{"compound": "Cu₄In₃ScO₈", "space_group": "P2/m, #10", "method": "MACE-MPA-0 (machine-learned potential)", "ΔEf [eV atom⁻¹]": -1.57}
{"compound": "Fe₃NiB₄", "space_group": "Pmn2₁, #31", "method": "DFT-PBE", "mean density of states in a window of roughly ±0.4 eV centred on EF [states/eV per atom]": 0.641, "electron spin polarization in an energy window around EF [%]": -51.67, "maximum spin magnetic moment on a single atom [μ_B]": 1.162}
{"compound": "MnCl2", "space_group": "C2/m", "method": "DFT (LDA)", "average volume per atom [Å^3/atom]": 20.4}
{"compound": "Hf₂GeSiS₂", "space_group": "P4̄m2, #115", "method": "PET-OMat-S (machine-learned potential)", "ΔEf [eV atom⁻¹]": -1.09}
{"compound": "ordered ZrBr₂.₅Cl₁.₅", "space_group": "P1, #1", "system": "-1.2% biaxial strain in the (010) plane", "method": "DFT (LDA)", "calculated lowest direct bandgap [eV]": 2.566}
{"compound": "CsTlPb₂F₆", "space_group": "R3, #146", "system": "-0.5% biaxial strain in the (0001) plane", "method": "DFT-PBE", "lattice parameter a [Å]": 6.863, "length of lattice vector c [Å]": 16.52, "ρ_calc [g/cm³]": 6.398, "mean distance to the closest neighbouring atom [Å]": 2.512, "shortest Cs–X distance (X in the first shell) [Å]": 3.036, "longest center-to-vertex distance in the Cs coordination polyhedron [Å]": 3.201}
{"compound": "PtPdAu₂", "space_group": "P2/m, #10", "method": "EAM (force field)", "bulk elastic modulus [GPa]": 190}
{"compound": "LaAlSi", "space_group": "I4₁md, #109", "system": "-1% biaxial strain in the (001) plane", "method": "DFT-PBE", "average volume per atom [Å^3/atom]": 22.6}
{"compound": "barium titanate (BaTiO₃)", "space_group": "C222₁, #20", "system": "+2.4% biaxial strain in the (001) plane, other dimensions held", "method": "DFT-PBE", "average electron effective mass [m_0]": 0.78, "experiment": "BaTiO3 (P4mm): electron mass 6.5 m_e (n-type)"}
{"compound": "L12 FePd₃", "space_group": "Pm3̄m, #221", "method": "DFT (r2SCAN)", "average volume per atom [Å^3/atom]": 14.4}
{"compound": "ilmenite-type zinc metatitanate", "space_group": "R3̄, #148", "system": "+1.2% biaxial strain in the (11-20) plane", "method": "DFT-PBEsol", "length of lattice vector c [Å]": 13.99, "ρ_calc [g/cm³]": 5.162, "mean distance to the closest neighbouring atom [Å]": 1.899, "shortest Ti–X distance (X in the first shell) [Å]": 1.863, "longest center-to-vertex distance in the Ti coordination polyhedron [Å]": 2.093, "lattice strain Δd/d0 of the (112̄0) planes [%]": -1.024, "experiment": "unstrained ZnTiO3 (R-3): density 5.16 g/cm³; unstrained ZnTiO3 (ilmenite, R-3): a = 5.079, c = 13.927 Å"}
{"compound": "W₃ReS₈", "space_group": "Pmm2, #25", "system": "+1.2% uniaxial strain along [001]", "method": "GFN1-xTB (tight binding)", "remark": "doubtful: it relaxed to a cell whose proportions differ from the given one's by over 8%", "mean density of states in a window of roughly ±0.4 eV centred on EF [states/eV per atom]": 0.210, "E_strain [meV per atom]": 0.976, "uniaxial stress σ (positive in tension) [GPa]": 1.576}
{"compound": "HfWSi4", "space_group": "P2/c", "method": "DFT (r2SCAN)", "remark": "doubtful: it includes the strain energy of another functional's geometry", "ΔEf [eV atom⁻¹]": -0.31}
{"compound": "ScGe₂GaTe₅", "space_group": "P3m1, #156", "method": "DFT (LDA)", "mean density of states in a window of roughly ±0.2 eV centred on EF [states/eV per atom]": 0.342}
{"compound": "LuEu₄Mo₂B₇", "space_group": "Cmmm, #65", "method": "PBE+U", "ΔEf [eV atom⁻¹]": 0.28}
{"compound": "Ge2SiN4", "space_group": "Imma", "system": "-3% biaxial strain in the (001) plane", "method": "DFT-PBE", "average electron effective mass [m_0]": 0.39}